Simulation summary

| compound | symmetry | theory | result |
|---|---|---|---|
| rhombohedral Mg₄Pd₂PtAg | R3̄m, rhombohedral | DFT-r2SCAN | mean Bader charge (Mg) 1.59 e; mean Bader charge (Pd) -1.50 e; mean Bader charge (Pt) -2.19 e; mean Bader charge (Ag) -1.18 e |
| orthorhombic Ba₃PBr₂ | Fddd, orthorhombic | r²SCAN+rVV10 | mean Bader charge (Ba) 1.28 e; mean Bader charge (P) -1.99 e; mean Bader charge (Br) -0.92 e |
| orthorhombic Cs₂PdPt₂S₄ | Fmmm, orthorhombic | r²SCAN+rVV10 | mean Bader charge (Cs) 0.81 e; mean Bader charge (Pd) 0.29 e; mean Bader charge (Pt) 0.15 e; mean Bader charge (S) -0.55 e |
| Hf8Rh2O | C2/m | DFT-r2SCAN | mean Bader charge (Hf) 0.71 e; mean Bader charge (Rh) -2.09 e; mean Bader charge (O) -1.53 e |
| monoclinic Zr₆N₅ | C2/m, monoclinic | DFT-r2SCAN | mean Bader charge (Zr) 1.65 e; mean Bader charge (N) -1.98 e |
| orthorhombic Fe₅Pd₆Pt | Immm, orthorhombic | DFT-r2SCAN | mean Bader charge (Fe) 0.65 e; mean Bader charge (Pd) -0.44 e; mean Bader charge (Pt) -0.61 e |
| monoclinic Eu₃VO₅(OH)₃ | P2₁/m, monoclinic | DFT-r2SCAN | mean Bader charge (Eu) 2.01 e; mean Bader charge (V) 2.29 e; mean Bader charge (O) -1.25 e; mean Bader charge (H) 0.56 e |
| monoclinic Cs₅IO₆ | C2/m, monoclinic | DFT-r2SCAN | mean Bader charge (Cs) 0.83 e; mean Bader charge (I) 3.52 e; mean Bader charge (O) -1.28 e |
| monoclinic CaGa₂Cl₈ | C2/m, monoclinic | r²SCAN+rVV10 | mean Bader charge (Ca) 1.62 e; mean Bader charge (Ga) 1.65 e; mean Bader charge (Cl) -0.61 e |
| orthorhombic WCo₂Ir | Ama2, orthorhombic | DFT-r2SCAN | mean Bader charge (W) 0.96 e; mean Bader charge (Co) -0.03 e; mean Bader charge (Ir) -0.89 e |
| monoclinic Ca₃Zn₄Ga₂ | C2/m, monoclinic | DFT-r2SCAN | mean Bader charge (Ca) 1.34 e; mean Bader charge (Zn) -0.60 e; mean Bader charge (Ga) -0.80 e |
| orthorhombic ZrCu₂Ga₃ | Cmmm, orthorhombic | DFT-r2SCAN | mean Bader charge (Zr) 1.33 e; mean Bader charge (Cu) -0.27 e; mean Bader charge (Ga) -0.27 e |
| orthorhombic Ca₂Ag₅Au₄ | Fmmm, orthorhombic | DFT-r2SCAN | mean Bader charge (Ca) 1.49 e; mean Bader charge (Ag) -0.09 e; mean Bader charge (Au) -0.64 e |
| orthorhombic NaCuUTe₃ | Cmcm, orthorhombic | r²SCAN+rVV10 | mean Bader charge (Na) 0.87 e; mean Bader charge (Cu) 0.12 e; mean Bader charge (U) 1.75 e; mean Bader charge (Te) -0.92 e |
| Zr2Fe3Si4 | Cmce | DFT-r2SCAN | mean Bader charge (Zr) 1.53 e; mean Bader charge (Fe) -0.36 e; mean Bader charge (Si) -0.50 e |
| HgMnI2 | R-3m | r²SCAN+U+rVV10 | mean Bader charge (Hg) -0.01 e; mean Bader charge (Mn) 1.20 e; mean Bader charge (I) -0.60 e |